* reaction HCl + In(OH)2(NHIn(OH)2(H2O))(H2O) → In(OH)2(NH2)(H2O) + InCl(OH)2(H2O) in water, undissociated species, c = 1 mol/L, pure H2O as implicit solvent only: ωB97M-V/C-PCM//B3LYP-D4 (remark: checked against only a few measurements) Gibbs energy of reaction at 25 °C -88.5 kJ/mol
* the aqueous reaction CH3C(O)OOH + GeH2(OH)(GeH3) → CH3COOH + GeH(OH)2(GeH3), undissociated molecules at 1 mol/L in pure water, no explicit solvent: ωB97M-V/C-PCM//B3LYP-D4 (remark: checked against only a few measurements) Gibbs energy of reaction at 25 °C -372.1 kJ/mol